Calculated properties

compound  space group  case  method  remark  result
cluster of 5 bismuth atoms on an octahedrally coordinated (1T) SnS2 monolayer  -  lowest-energy structure found, unreacted with the surface  r²SCAN+rVV10  this method missed its lab check  binding energy per atom relative to free atoms (positive = bound) 2.13 eV; E_3 + E_2 − EN (adsorbed clusters, N the total number of atoms) 2.45 eV
β-Ga2O3  C2/m  (Fe_{Ga} + Mg_{Ga}) complex, charge +1, spin 3/2, on the Ga site with 6 O at a mean 2.00 Å and the Ga site with 6 O at a mean 2.00 Å, about C1 symmetry, nucleus: O with 1 Fe at 1.75 Å, 1 Ga at 1.92 Å and 1 Mg at 2.17 Å, 1.75 Å from the atom with the most spin  hybrid DFT (HSE06)  the ground state is unsure  ¹⁷O isotropic hyperfine coupling constant -10.9 MHz; anisotropic ¹⁷O hyperfine coupling constant b (A∥ = a + 2b) 10.3 MHz; e²qQ/h for ¹⁷O -7.14 MHz; EFG asymmetry parameter η 0.23; Voronoi atomic spin population ρ 0.153 electrons; s-projected spin magnetization within the atom's PAW sphere 0.004 electrons
TaN  P-62m  P bound to the N vacancy, 5 Ta and 2 N around the phosphorus atom  PBEsol on rescaled r²SCAN geometries  not checked against measurements; the small cell strains the interstitial, raising its energy  binding energy of interstitial phosphorus to the vacancy excluding ZPE (positive for attraction) 3.91 eV; zero-point-corrected vacancy binding energy E_bind of interstitial P (ZPE from r2SCAN, positive when binding is favorable) 3.91 eV
carbon-depositing step CCO* → CO* + C* on the (100) face of rhodium  -  -  rev-vdW-DF2  not checked against measurements  energy change of the surface reaction, each species adsorbed on its own -1.09 eV
gas-phase protolysis Hf(N(CH3)2)3Cp + N2H4 → Hf(N(CH3)2)3(NH2NH) + CpH  -  -  r²SCAN-D4//ωB97X-D3(BJ)  the same calculation in ωB97M-V missed its lab check on activation energies  298 K activation enthalpy for the singlet channel measured from the separated-reactant asymptote 56.6 kJ mol⁻¹
SiH2I adsorbed on Co/Si-terminated CoSi(100) precovered with 2.6 acac per nm²  -  1.56 nm² cell, acac: acetylacetonate  rev-vdW-DF2  -  smallest bond length between Si of the adsorbate and Co of the surface 2.21 Å; shortest bond from adsorbate Si to surface Si 2.59 Å; smallest bond length between H of the adsorbate and Co of the surface 1.56 Å; smallest bond length between I of the adsorbate and Co of the surface 2.68 Å; smallest bond length between I of the adsorbate and Si of the surface 2.95 Å; max. Si-H bond length (adsorbate) 1.74 Å
amorphous In-Ga-Zn oxide (In:Ga:Zn = 3:2:1)  -  In atom (bonded to 6 O; 3.43 Å from the defect) at interstitial H (charge +1; as a hydroxyl; nearest metals Ga at 2.5 Å, In at 2.6 Å, Ga at 2.6 Å, In at 2.7 Å and In at 2.8 Å)  DFT (r2SCAN)  such values missed their lab check, which had only other elements; a learned potential made the glass  C_Q(¹¹⁵In) 226 MHz; EFG asymmetry parameter η 0.34
hydroxylated α-cristobalite SiO2(101) (single silanols, 4.9 OH/nm²)  -  band of the umbrella of CH3 bonded to Si (3 modes per cell) at the reacting site after the step Hf-O-H* + SiMe3(NMe2) → Hf-O-SiMe3* + HNMe2 (earlier: HfCl4 binds at O-H and loses Cl as HCl, then H2O replaces the grafted group's Cl with OH, releasing HCl (three times)), cell area 1.6 nm²  DFT (PBEsol)  such values missed their lab check in r2SCAN+rVV10; another conformer than in r2SCAN+rVV10; the product may have lower forms  intensity-weighted centroid of the harmonic frequencies 1210 cm⁻¹
2H-WSe2  P63/mmc  O on Se's site next to interstitial H, 2H polytype, at the measured lattice, charge +1, C3v symmetry, local vibrational mode: the 3rd highest of 4  RPBE  -  mode frequency (harmonic) 457 cm⁻¹
O-transfer step from adsorbed HCOO to the Ir(100) surface, HCOO* → HCO* + O*  -  -  optB88-vdW//rev-vdW-DF2  not checked against measurements  energy change of the surface reaction, each species adsorbed on its own 0.15 eV
O3 on fluorinated α-Al2O3(0001) with a terminal F coverage of 5.1 nm⁻² and a bridging F coverage of 5.1 nm⁻²  -  molecular adsorption, coverage 0.73 nm⁻²  r²SCAN+rVV10  -  deformation energy of the surface 0.41 eV; distortion energy of the adsorbate, E_dist,ads 0.05 eV; adsorbate-slab interaction energy, excluding deformation energies -1.17 eV; nonlocal dispersion contribution to the adsorption energy -0.20 eV; ΔZPE of adsorption 0.06 eV; maximum harmonic frequency of the adsorbate 1320 cm⁻¹
Pca2_1 HfO2:Sr with 3.12% Sr on the cation sublattice and 1.56% compensating plus 1.56% uncompensated V_O on the O sublattice  -  stress-free, Hf31SrO62 SQS supercell, one configuration  r²SCAN+rVV10  not checked against measurements  mean static k value at fixed strain 21.2; ε∞ (mean) 4.83; static k value along the long a-axis at fixed strain 18.9; static dielectric constant along b at fixed strain 22.4; low-frequency dielectric constant along [001], the polar axis, at constant strain 22.2
C  Fd-3m  O on C's site next to a vacancy of C, charge +1, spin 1/2, about Cs symmetry, nucleus: C with 4 C at 1.54 to 1.56 Å, 2.43 Å from the atom with the most spin, mean of 2 alike  hybrid DFT (HSE06)  may be spin-contaminated  isotropic HFCC for ¹³C 28.5 MHz; b(¹³C) (where A∥ = a + 2b) 4.54 MHz; Voronoi atomic spin population ρ 0.034 electrons; s-projected spin magnetization within the atom's PAW sphere 0.004 electrons; PAW-sphere p spin population of the atom 0.022 electrons
surface reaction HCOOH(ad) → COOH(ad) + H(ad) on ethylbenzene-modified Mo(321) (1.2 molecules nm⁻²)  -  1.67 nm² cell, PhEt: ethylbenzene  harmonic transition-state theory on r²SCAN+rVV10//rev-vdW-DF2  the same calculation in rev-vdW-DF2 missed its lab check on clean surfaces' barriers; any barrier to entering the layer is left out  log10 of the probability of reaction per impinging gas molecule at 300 °C, provided the layer does not block it 0.0
heavily doped SiGe (F-43m) with 3.12% substitution of Ge by Be ([Be] = 7.3×10²⁰ cm⁻³)  -  chemically ordered alloy, periodic neutral impurities, r2SCAN lattice of the undoped host, spin-orbit coupling neglected  LAK on r²SCAN geometries  not checked against measurements  hole–dopant coupling strength (RMS matrix element × cell volume, Δk = 0.57 Å⁻¹, 0.34 eV from the VBM) 87 eV Å³
bare Si(111), with adatoms and rest atoms (2×2)  -  Al atom (in CH3AlCl; bonded to C and Cl, and to 2 Si of the surface) of reacted AlMe2Cl (split into CH3AlCl (on Si) and CH3 (on Si)), coverage 0.65 per nm²  HSE06 ΔSCF on r²SCAN+rVV10 geometries  its lab check passed, but had no case like this; the real surface's full reconstruction is left out; its calibration, in a metal, may not carry over; other products may be lower  binding energy Eb of the aluminum 2p3/2 level with respect to the vacuum level of the surface without adsorbates (calibrated to one measured line) 78.17 eV